Simulation summary

Compound & Case & Method & Mo–O(leaving group) Wiberg bond index & IAO charge on the central Mo atom [e] & IAO atomic charge on the departing O atom [e] \\
\hline
the second transition state in the aqueous cleavage of the Mo-O bond of MoO2(OH)-OMoO2OH (a cluster model of MoO3) by H3PO4 & 4 further explicit waters, etchant at 1 mol/L, a path on which the metal first binds the new group; at this point: H transfer & ωB97M-V/SMD//B3LYP-D4 & 0.23 & 1.89 & -0.83 \\